DFT results

YB2C2 (P4/mbm, tetragonal) | GGA-PBE | ΔH_f -0.51 eV/atom
Co8GeSi7 (R3, rhombohedral) | GFN1-xTB (tight binding) | volume per atom 11.6 Å^3/atom
Th2N2BrCl (P2_1/m, monoclinic), +1.5% biaxial strain parallel to (001) | GGA-PBEsol | calculated E_gap 2.39 eV
YScIn2N4 (Cm, monoclinic), +1% biaxial strain parallel to (100) | DFT-LDA | volume per atom 12.6 Å^3/atom
thallium bromide, nanosheet, strained +3.2% along both in-plane axes | DFT-LDA (remark: without LO-TO splitting) | highest Γ-point phonon frequency 125 cm^-1
Hf2Si3C5 (R3m, rhombohedral) | GGA-PBEsol | electron effective mass 0.68 m₀
α-gallium oxide | HSE06@PBE | calculated E_gap 4.41 eV; vs measured: band gap = 5.1 eV (α, corundum)
RhCoAl2 (P4/mmm, tetragonal), -1.5% [100] uniaxial strain | RPBE | volume per atom 12.8 Å^3/atom
MgPbZr2S6 (Pmm2, orthorhombic), +1% biaxial strain parallel to (100) | PET-OMAD-S (machine-learned potential) | volume per atom 27.5 Å^3/atom
Mg2ZrHfS6 (R3) | PET-OMat-S (machine-learned potential) (remark: without LO-TO splitting) | highest Γ-point phonon frequency 348 cm^-1
As2FeAlO6 (R3m, rhombohedral) | PET-OMat-S (machine-learned potential) (remark: without LO-TO splitting) | highest Γ-point phonon frequency 756 cm^-1
arsenic, nanosheet, uniaxial ΔL/L_0 = +2% along the in-plane direction orthogonal to a shortest lattice vector | HSE | E_vac − E_VBM 4.42 eV